Computed values

Calculations on a Zn atom (bonded to 3 O and 1 H; to 4 O without the defect; 1.79 Å from the defect) at an O vacancy holding one H (charge -1; as H on metal; the missing O was bonded to 1 In and 2 Zn; nearest metals Zn at 1.2 Å, In at 1.8 Å, Zn at 2.0 Å, Zn at 3.2 Å and Zn at 3.3 Å) in a-InGaZnO (In:Ga:Zn = 2:1:3) with HSE06 on r2SCAN geometries (remark: such values missed their lab check; a learned potential made the glass; it may ionize in a larger cell; metals trap two of the electrons, and in HSE06 such forms are almost never as stable as charge +1) yield a ⁶⁷Zn quadrupole coupling C_Q (eQV_zz/h) of -19.4 MHz.

Calculations on a Zn atom (bonded to 3 O; to 5 O without the defect; 3.60 Å from the defect) at an O vacancy holding one H (charge +1; as H on metal; the missing O was bonded to 2 Ga and 1 Zn; nearest metals Ga at 1.7 Å, Zn at 2.0 Å, Ga at 2.9 Å, Zn at 3.1 Å and Ga at 3.4 Å) in amorphous gallium zinc oxide with an atomic Ga:Zn ratio of 1:5 with DFT-r2SCAN (remark: such values missed their lab check; a learned potential made the glass; the sign means little, as η is near 1) yield a ⁶⁷Zn quadrupole coupling C_Q (eQV_zz/h) of -46.2 MHz and an electric field gradient asymmetry parameter of 0.95.

With LAK on r2SCAN geometries, we obtain for a Zn atom (bonded to 4 O; 2.48 Å from the defect) at an O vacancy holding two H (charge +2; as one H on metal and a hydroxyl; the missing O was bonded to 2 In and 2 Zn; nearest metals In at 2.1 Å, In at 2.1 Å, Zn at 2.2 Å, Zn at 2.5 Å and Ga at 3.4 Å) in melt-quenched amorphous InGaZnO4 (quench rate 3 K/ps) (remark: such values missed their lab check; a learned potential made the glass) a ⁶⁷Zn quadrupole coupling C_Q (eQV_zz/h) of 13.4 MHz.

Calculations on a Zn atom (bonded to 4 O at 1.97 to 2.12 Å) in amorphous gallium zinc oxide with an atomic Ga:Zn ratio of 1:1 (melt-quench model no. 8, without defects) with LAK on r2SCAN geometries (remark: such values missed their lab check; a learned potential made the glass; the sign means little, as η is near 1) yield a ⁶⁷Zn quadrupole coupling C_Q (eQV_zz/h) of 19.4 MHz.

Calculations on a Zn atom (bonded to 4 O at 1.84 to 2.32 Å) in amorphous Ga-Zn oxide (Ga:Zn = 1:2) (defect-free, quenched sample 3) with LAK on r2SCAN geometries (remark: such values missed their lab check; a learned potential made the glass; the sign means little, as η is near 1) yield a ⁶⁷Zn quadrupole coupling C_Q (eQV_zz/h) of 38.2 MHz.

With DFT-r2SCAN, we obtain for a Zn atom (bonded to 4 O; 2.87 Å from the defect) at an O vacancy (charge +2; the missing O was bonded to 1 In and 3 Zn; nearest metals Zn at 2.4 Å, In at 2.4 Å, Zn at 2.5 Å, Zn at 2.7 Å and Zn at 2.9 Å) in amorphous indium zinc oxide with an atomic In:Zn ratio of 1:3 (remark: such values missed their lab check; a learned potential made the glass) a ⁶⁷Zn quadrupole coupling C_Q (eQV_zz/h) of 31.2 MHz and an electric field gradient asymmetry parameter of 0.17.

With LAK on r2SCAN geometries, we obtain for a Zn atom (bonded to 5 O; 3.67 Å from the defect) at an O vacancy (charge +2; the missing O was bonded to 2 In, 1 Ga and 1 Zn; nearest metals Zn at 2.0 Å, Ga at 2.5 Å, In at 2.6 Å, In at 2.7 Å and Ga at 2.8 Å) in a-InGaZnO (In:Ga:Zn = 2:1:2) (remark: such values missed their lab check; a learned potential made the glass) a ⁶⁷Zn quadrupole coupling C_Q (eQV_zz/h) of 22.3 MHz.

With HSE06 on r2SCAN geometries, we obtain for a Zn atom (neighbours O at 1.87, 1.87 and 1.93 Å; nearest metal In at 3.04 Å; 2.4 Å from the defect) at an O vacancy (charge +2; the missing O was bonded to 2 In and 2 Zn; nearest metals Zn at 2.4 Å, In at 2.5 Å, Zn at 2.7 Å, In at 2.8 Å and Zn at 2.9 Å) in amorphous indium zinc oxide with an atomic In:Zn ratio of 1:1 (remark: such values missed their lab check; a learned potential made the glass) a ⁶⁷Zn quadrupole coupling C_Q (eQV_zz/h) of 55.5 MHz and an electric field gradient asymmetry parameter of 0.23.

Calculations on a Zn atom (bonded to 4 O; 3.44 Å from the defect) at an O vacancy with one H 2.5 Å away (charge -1; as H on metal; the missing O was bonded to 2 In and 2 Zn; the metals nearest to the vacant site are In at 1.6 Å, In at 1.9 Å, In at 2.5 Å, Zn at 2.5 Å and Zn at 2.8 Å) in amorphous In-Ga-Zn oxide (In:Ga:Zn = 5:1:6) with HSE06 on r2SCAN geometries (remark: such values missed their lab check; a learned potential made the glass; it may ionize in a larger cell; metals trap two of the electrons, and in HSE06 such forms are almost never as stable as charge +1; includes a lasting rearrangement of the glass; the sign means little, as η is near 1) yield a ⁶⁷Zn quadrupole coupling C_Q (eQV_zz/h) of 14.9 MHz.

With DFT-r2SCAN, we obtain for a Zn atom (bonded to 5 O; to 4 O without the defect; 3.07 Å from the defect) at an O vacancy holding one H (charge +1; as H on metal; the missing O was bonded to 1 In and 3 Zn; nearest metals Zn at 1.7 Å, Zn at 2.0 Å, Zn at 2.3 Å, In at 2.8 Å and In at 3.1 Å) in amorphous indium zinc oxide with an atomic In:Zn ratio of 1:2 (remark: such values missed their lab check; a learned potential made the glass; includes a lasting rearrangement of the glass) a ⁶⁷Zn quadrupole coupling C_Q (eQV_zz/h) of 15.4 MHz and an electric field gradient asymmetry parameter of 0.84.

With LAK on r2SCAN geometries, we obtain for a Zn atom (bonded to 4 O at 1.97 to 2.04 Å) in amorphous gallium zinc oxide with an atomic Ga:Zn ratio of 5:1 (melt-quench model no. 6, without defects) (remark: such values missed their lab check; a learned potential made the glass) a ⁶⁷Zn quadrupole coupling C_Q (eQV_zz/h) of 16.1 MHz.

Calculations on a Zn atom (bonded to 4 O at 1.90 to 2.04 Å) in amorphous gallium zinc oxide with an atomic Ga:Zn ratio of 2:1 (melt-quench model no. 7, without defects) with r2SCAN with semicore states (remark: such values missed their lab check; a learned potential made the glass) yield a ⁶⁷Zn quadrupole coupling C_Q (eQV_zz/h) of 25.8 MHz.

With HSE06 on r2SCAN geometries, we obtain for a Zn atom (bonded to 4 O; 2.82 Å from the defect) at interstitial H (charge +1; as a hydroxyl; nearest metals Zn at 2.4 Å, Zn at 2.4 Å, Zn at 2.5 Å, Zn at 2.8 Å and Zn at 2.8 Å) in amorphous indium zinc oxide with an atomic In:Zn ratio of 1:5 (remark: such values missed their lab check; a learned potential made the glass) a ⁶⁷Zn quadrupole coupling C_Q (eQV_zz/h) of -17.0 MHz.

Calculations on a Zn atom (bonded to 4 O; to 5 O without the defect; 3.91 Å from the defect) at two interstitial H from a split H2 (charge 0; as one H on metal and a hydroxyl; the metals nearest to either H are Zn at 1.7 Å, Zn at 1.8 Å, Ga at 2.3 Å, Zn at 2.5 Å and In at 2.7 Å) in a-InGaZnO (In:Ga:Zn = 1:3:6) with LAK on r2SCAN geometries (remark: such values missed their lab check; a learned potential made the glass) yield a ⁶⁷Zn quadrupole coupling C_Q (eQV_zz/h) of 48.6 MHz.

Calculations on a Zn atom (bonded to 4 O; 3.77 Å from the defect) at interstitial H (charge -1; as H on metal; nearest metals In at 1.7 Å, Ga at 1.8 Å, Ga at 2.5 Å, Zn at 3.1 Å and Ga at 3.4 Å) in a-InGaZnO (In:Ga:Zn = 1:2:1) with LAK on r2SCAN geometries (remark: such values missed their lab check; a learned potential made the glass; usually not the lowest form at this charge; includes a lasting rearrangement of the glass) yield a ⁶⁷Zn quadrupole coupling C_Q (eQV_zz/h) of 25.7 MHz.

Calculations on a Zn atom (neighbours O at 1.94, 1.95 and 1.97 Å; H at 1.66 Å; nearest metal Zn at 2.77 Å; 1.66 Å from the defect) at an O vacancy holding two H (charge 0; as two H on metals; the missing O was bonded to 2 In and 2 Zn; nearest metals In at 2.1 Å, Zn at 2.3 Å, In at 2.4 Å, Zn at 2.6 Å and Zn at 3.7 Å) in a-InGaZnO (In:Ga:Zn = 5:1:3) with LAK on r2SCAN geometries (remark: such values missed their lab check; a learned potential made the glass) yield a ⁶⁷Zn quadrupole coupling C_Q (eQV_zz/h) of 24.7 MHz and an electric field gradient asymmetry parameter of 0.46.

With DFT-r2SCAN, we obtain for a Zn atom (bonded to 4 O; 3.29 Å from the defect) at interstitial H (charge -1; as a hydroxyl; nearest metals Zn at 2.4 Å, Zn at 2.5 Å, Zn at 2.6 Å, Zn at 2.7 Å and In at 2.8 Å) in amorphous In-Ga-Zn oxide (In:Ga:Zn = 1:1:2) (remark: such values missed their lab check; a learned potential made the glass; it may ionize in a larger cell; metals trap two of the electrons, and in HSE06 such forms are almost never as stable as charge +1) a ⁶⁷Zn quadrupole coupling C_Q (eQV_zz/h) of -20.4 MHz and an electric field gradient asymmetry parameter of 0.61.

Calculations on a Zn atom (bonded to 4 O at 1.96 to 2.09 Å) in amorphous indium zinc oxide with an atomic In:Zn ratio of 2:1 (melt-quench model no. 6, without defects) with r2SCAN with semicore states (remark: such values missed their lab check; a learned potential made the glass; the sign means little, as η is near 1) yield a ⁶⁷Zn quadrupole coupling C_Q (eQV_zz/h) of -13.5 MHz.

Calculations on a Zn atom (bonded to 4 O; 3.32 Å from the defect) at an O vacancy holding one H (charge -1; as H on metal; the missing O was bonded to 1 Ga and 2 Zn; nearest metals Ga at 1.6 Å, Zn at 1.7 Å, Zn at 2.3 Å, Zn at 3.1 Å and Zn at 3.2 Å) in a-InGaZnO (In:Ga:Zn = 1:1:4) with LAK on r2SCAN geometries (remark: such values missed their lab check; a learned potential made the glass; metals trap two of the electrons, and in HSE06 such forms are almost never as stable as charge +1; the sign means little, as η is near 1) yield a ⁶⁷Zn quadrupole coupling C_Q (eQV_zz/h) of 11.7 MHz.